crystal; space group; system; functional; remark; result
CuMoO4-III; -; Ru_{Mo} defect, 1/4 substitution; DFT (PBEsol); not the ground state; "density of states within about 0.4 eV of the Fermi energy 0.372 states/eV per atom; M_tot per cell 0.027 μB; highest spin magnetic moment among all atomic sites 0.448 μB"
Pt2CuAl; I4/mmm; -; mBEEF; -; density of states within about 0.4 eV of the Fermi energy 0.250 states/eV per atom